{"formula": "potassium tantalate", "sg": "R3̄, #148", "xc": "SevenNet-0+D3(BJ) (machine-learned potential)", "bulk modulus B [GPa]": 75, "lab value": "KTaO3 (cubic perovskite, Pm-3m): bulk modulus = 235 GPa (adiabatic)"}
{"formula": "HfNi₂Zn", "sg": "P4/mmm, #123", "xc": "LDA", "bulk modulus B [GPa]": 192}
{"formula": "SrPdSn₃", "sg": "I4mm, #107", "xc": "r2SCAN", "bulk modulus B [GPa]": 64}
{"formula": "CuIn₃P₂Te₂", "sg": "P4̄m2, #115", "xc": "PBEsol", "bulk modulus B [GPa]": 58}
{"formula": "Hf₄Ga₃Al", "sg": "Pmm2, #25", "xc": "PBEsol", "bulk modulus B [GPa]": 128}
{"formula": "Al₄PAsSb₂", "sg": "Amm2, #38", "case": "under 1 GPa", "xc": "PBEsol", "bulk modulus B [GPa]": 69}
{"formula": "Ti2InTe4", "sg": "P2/m", "xc": "PBEsol", "bulk modulus B [GPa]": 31}
{"formula": "AgAu₃Al₄O₈", "sg": "R3̄m, #166", "xc": "HSE06", "bulk modulus B [GPa]": 186}
{"formula": "LiLuPtGe", "sg": "F4̄3m, #216", "xc": "PBEsol", "bulk modulus B [GPa]": 115}
{"formula": "Hg₆SSe₂Te₃", "sg": "Pmm2, #25", "xc": "N12", "bulk modulus B [GPa]": 42}
{"formula": "KBe4As3", "sg": "P4/mmm", "xc": "BEEF-vdW", "bulk modulus B [GPa]": 47}
{"formula": "CrBiO₃", "sg": "Pm3̄m, #221", "xc": "PBEsol", "remark": "not the ground state", "bulk modulus B [GPa]": 204}
{"formula": "Mg₂ZnSe₂Te", "sg": "Cmc2₁, #36", "xc": "PET-MAD-S 1.6 (machine-learned potential)", "bulk modulus B [GPa]": 48}
{"formula": "Na₂TiWN₄", "sg": "I4̄, #82", "xc": "MACE-MPA-0 (machine-learned potential)", "bulk modulus B [GPa]": 53}
{"formula": "PbGeSi₄N₈", "sg": "I4̄, #82", "xc": "r2SCAN", "bulk modulus B [GPa]": 226}
{"formula": "Fe₄Cd₃Ge", "sg": "P4/mmm, #123", "case": "lattice parameters set to Fe₄Al₃Ge values", "xc": "PBEsol", "bulk modulus B [GPa]": 345}
{"formula": "Rb2LiCrH6", "sg": "P-3m1", "xc": "PBEsol", "bulk modulus B [GPa]": 17}
{"formula": "Au₄Cu₃", "sg": "I4/mmm, #139", "xc": "r2SCAN", "bulk modulus B [GPa]": 153}
{"formula": "IrCoNi2Al4", "sg": "Amm2", "xc": "PET-OMat-S (machine-learned potential)", "bulk modulus B [GPa]": 175}
{"formula": "TiFeRhGe", "sg": "F4̄3m, #216", "case": "lattice parameters set to MnFeRhGe values", "xc": "MACE-MPA-0 (machine-learned potential)", "bulk modulus B [GPa]": 255}
{"formula": "Ti₅Ga", "sg": "Cmmm, #65", "case": "lattice parameters set to Ti₅Sn values", "xc": "MACE-MPA-0 (machine-learned potential)", "bulk modulus B [GPa]": 89}
{"formula": "Fe₃Co₃Ni", "sg": "I4mm, #107", "xc": "PBEsol", "bulk modulus B [GPa]": 216}
{"formula": "Mg₃Lu₄Al", "sg": "P4/mmm, #123", "case": "lattice parameters set to Mg₃Sc₄Al values", "xc": "SevenNet-0 (machine-learned potential)", "bulk modulus B [GPa]": 75}
{"formula": "Ag₃TlGa₂Se₆", "sg": "I4̄, #82", "xc": "PBEsol", "bulk modulus B [GPa]": 56}
{"formula": "LaPtPO", "sg": "P4/nmm, #129", "xc": "MACE-MPA-0 (machine-learned potential)", "remark": "doubtful: it relaxed to a cell whose proportions differ from the given one's by over 8%", "bulk modulus B [GPa]": 105}
{"formula": "AgPSe", "sg": "Pnma", "xc": "MACE-MPA-0 (machine-learned potential)", "bulk modulus B [GPa]": 43}
{"formula": "lead metatantalate", "sg": "P4/mmm, #123", "xc": "r2SCAN", "bulk modulus B [GPa]": 220}
{"formula": "TaCu", "sg": "R3̄m, #166", "xc": "ADP (force field)", "remark": "doubtful: it relaxed to a cell whose proportions differ from the given one's by over 8%", "bulk modulus B [GPa]": 197}
{"formula": "Fe₂Al₃", "sg": "P3̄m1, #164", "xc": "PBEsol", "remark": "not the ground state", "bulk modulus B [GPa]": 120}
{"formula": "TaFe₄Au", "sg": "F4̄3m, #216", "xc": "HSE06", "remark": "doubtful", "bulk modulus B [GPa]": 167}
{"formula": "SrCuGe3", "sg": "I4mm", "xc": "PBEsol", "bulk modulus B [GPa]": 73}
{"formula": "CaMg₂CdSe₄", "sg": "Fmmm, #69", "xc": "MACE-MPA-0 (machine-learned potential)", "bulk modulus B [GPa]": 57}